| formula | space group | functional | cell volume per atom [Å³/atom] |
|---|---|---|---|
| Hg3S3SeTl2 | Cc, No. 9 | r2SCAN+rVV10 | 26.0 |